Computed values

Task: estimate the DD-PBE0 on HSE06 geometries result for Zr on In's site next to interstitial F in bixbyite In2O3 (Ia-3) (charge +1, spin 1/2, on the In site with 6 O at a mean 2.19 Å, about C1 symmetry, nucleus: In with 6 O at 2.09 to 2.23 Å, 2.13 Å from the atom with the most spin) (remark: a lower, rearranged state exists).
Answer: ¹¹⁵In nuclear quadrupole coupling constant 138 MHz and site spin magnetisation (Voronoi-cell integration) -0.005 electrons